Calculated properties

cleavage of cyclo[C(CH3)(SiH2)CHCHCHCH]* to cyclo[C(CH3)(SiH)CHCHCHCH]* + H* on HfSi(210), Si termination, with axis lengths b < c < a
functional: RPBE//rev-vdW-DF2
forward barrier Ea,fwd, referenced to the adsorbed reactant: 0.09 eV

reaction Ir(C2H4)2(acac)* → Ir(CH3C(O)CC(CH3)O)(C2H4)2* + H* on Ir(111) precovered with 2.5 acac per nm², 1.61 nm² cell, acac: acetylacetonate
functional: optB88-vdW//rev-vdW-DF2
remark: the same calculation in rev-vdW-DF2 missed its lab check on clean surfaces' barriers; the barrier may be far too high, as the path may not begin at the reactant's lowest pose
forward barrier Ea,fwd, referenced to the adsorbed reactant: 1.45 eV

reaction Mo((CH3)3CN)2Cl2* → Mo(CH3C(CH2)(CH3)N)((CH3)3CN)Cl2* + H* on Mo(110) precovered with 5.7 CH3 per nm², 1.75 nm² of surface per periodic cell
functional: r²SCAN+rVV10//rev-vdW-DF2
remark: the same calculation in rev-vdW-DF2 missed its lab check on clean surfaces' barriers; a ligand has nearly left the adsorbed molecule
forward barrier Ea,fwd, referenced to the adsorbed reactant: 0.95 eV

the reaction NbF5* → NbF4* + F* on Si-terminated NbSi2(10-12) precovered with 5.2 I per nm², 1.53 nm² cell
functional: r²SCAN+rVV10//rev-vdW-DF2
remark: the same calculation in rev-vdW-DF2 missed its lab check on clean surfaces' barriers; the saddle is mainly another motion than the bond's breaking
forward barrier Ea,fwd, referenced to the adsorbed reactant: 0.43 eV

the reaction SiH3CH3* → SiH2CH3* + H* on Si-terminated C54-TiSi2(111) precovered with 10.3 Cl per nm², 1.36 nm² cell
functional: r²SCAN+rVV10//rev-vdW-DF2
remark: the same calculation in rev-vdW-DF2 missed its lab check on clean surfaces' barriers; the surface itself rearranges; the layer rearranges into a lower form than its reference; the layer has a lower arrangement that the search missed; the barrier may be too high, as the path starts above the reactants' lowest state; counts from the reactant's rearranged layer; the top may be too high, as its layer is in a higher form than the reactant's; may include a further rebuilding of the surface
forward barrier Ea,fwd, referenced to the adsorbed reactant: 1.61 eV

CH3CH2I* → C2H5* + I* on acac-precovered Ru(0001) (2.5 acac/nm²), 1.59 nm² cell, acac: acetylacetonate
functional: rev-vdW-DF2
remark: this method missed its lab check on clean surfaces' barriers
forward barrier Ea,fwd, referenced to the adsorbed reactant: 0.41 eV
reverse reaction barrier with respect to separately adsorbed products: 1.17 eV

the reaction SiHCl3* → SiCl3* + H* on Ru/Si-terminated CsCl-type RuSi(110) precovered with 7.2 Cl per nm², 0.97 nm² cell
functional: rev-vdW-DF2
remark: this method missed its lab check on clean surfaces' barriers; the layer rearranges into a higher form than its reference, and a lower one may exist; a lower path may have been missed; DFT didn't follow the whole path
forward barrier Ea,fwd, referenced to the adsorbed reactant: 0.98 eV
TS energy vs. gas-phase reactant: 0.60 eV

the reaction Al(N(CH3)2)2(Cp)* → Al(N(CH3)2)(Cp)* + N(CH3)2* on Al/Ru-terminated RuAl(110)
functional: r²SCAN+rVV10//rev-vdW-DF2
remark: the same calculation in rev-vdW-DF2 missed its lab check; an adsorbate's ring lies on the surface, and has nearly left its metal; the slab's lower magnetic state isn't used
forward barrier Ea,fwd, referenced to the adsorbed reactant: 1.33 eV

surface Ni(CO)4 splitting into Ni(CO)3 and CO, all adsorbed, on Ni/Si-terminated NiSi(111) precovered with 4.3 I per nm², 1.16 nm² of surface per periodic cell
functional: rev-vdW-DF2
remark: this method missed its lab check on clean surfaces' barriers
forward barrier Ea,fwd, referenced to the adsorbed reactant: 0.50 eV
TS energy vs. gas-phase reactant: 0.13 eV

the reaction CH3F* → CH3* + F* on Al-terminated NiAl(100)
functional: r²SCAN+rVV10//rev-vdW-DF2
remark: the same calculation in rev-vdW-DF2 missed its lab check; a structure isn't fully relaxed; the program warned about an electronic state
forward barrier Ea,fwd, referenced to the adsorbed reactant: 0.26 eV
TS energy vs. gas-phase reactant: -0.26 eV

H2* → 2 H* on the (110) facet of Al3Ta, Al-terminated and precovered with 8.6 Cl per nm², 1.4 nm² of surface per periodic cell
functional: r²SCAN+rVV10//rev-vdW-DF2
remark: the same calculation in rev-vdW-DF2 missed its lab check on clean surfaces' barriers; the surface itself rearranges; the layer has a lower arrangement that the search missed; may include a further rebuilding of the surface; the saddle is mainly another motion than the bond's breaking
forward barrier Ea,fwd, referenced to the adsorbed reactant: 0.75 eV

Cl loss from SiHCl3* to give SiHCl2* and Cl* on the Si-terminated (112) facet of tetragonal-phase MoSi2 already covered by 8.1 Cl adatoms per nm², 1.24 nm² of surface per periodic cell
functional: optB88-vdW//rev-vdW-DF2
remark: the same calculation in rev-vdW-DF2 missed its lab check on clean surfaces' barriers; the surface itself rearranges; the layer has a lower arrangement that the search missed; the layer rearranges into a higher form than its reference, and a lower one may exist; may include a further rebuilding of the surface
forward barrier Ea,fwd, referenced to the adsorbed reactant: 2.78 eV